Calculated properties

Mg2CdZnSe4 (Cm), -1.6% biaxial strain in the (001) plane
functional: GGA-PBEsol
strain energy: 2.785 meV per atom
mean biaxial stress (tension positive): -1.102 GPa